Ni2LaCaSi4 in Amm2, +2% (100) biaxial strain by r2SCAN (remark: without LO-TO splitting) -> highest optical phonon frequency at Γ 381 cm-1
Ag in Fm-3m by r2SCAN -> electron-phonon coupling parameter 0.141, electron mean free path (EMFP) at 300 K 49.43 nm; vs expt.: electron–phonon coupling constant 0.1 (point-contact (transport-like) lambda, free-electron model, point-contact spectroscopy)
IrKS2 in P-3m1 by SevenNet-l3i5 (machine-learned potential) -> bulk modulus 63 GPa
ordered HgS0.75Se0.25 in I4/mmm by MS-PBEl -> mean atomic volume 21.9 A^3/atom
Al2Ru in I4/mmm, uniaxial strain ε = -1.5% along [110] by r2SCAN (remark: without LO-TO splitting) -> highest optical phonon frequency at Γ 457 cm-1
Zn3BeS4 in P-4m2 by MACE-MPA-0+D3(BJ) (machine-learned potential) -> c44 53.94 GPa, ν_H 0.307, v_L (polycrystal) 5.945 km/s, isotropic aggregate V_S 3.137 km/s, Debye characteristic temperature from elastic data 398.4 K
VHfB4 in Pmma, (2+2) SL by PET-OMat-S (machine-learned potential) -> ΔH_f -0.80 eV per atom
SnRh2Cr in I4/mmm, uniaxial strain ε = -1% along [110] by rev-vdW-DF2+SOC -> magnetization M 0.00 Bohr magnetons per atom
Au3PdTa2 in P4mm by AM05 -> ΔH_f -0.16 eV per atom
Sn2ReTiS8 in C2/m by PET-MAD-S 1.6 (machine-learned potential) -> ΔH_f -0.71 eV per atom
CuRh2Ge in Fm-3m by HSEsol+SOC -> theoretical band gap E_g 0.00 eV
Zn4SSe2Te in Pmm2 by WC -> ΔH_f -0.55 eV per atom